At the DFT (r2SCAN) level, V_O defect in amorphous In-W-Zn oxide, In/W/Zn = 3/1/2 (mean over sites, Fermi level at the conduction band minimum, against ½O2) (remark: a learned potential made the glass; not checked against measurements; single trapped electrons weren't searched, and may be lower in hybrids) shows a formation energy (charge +2) of 3.58 eV.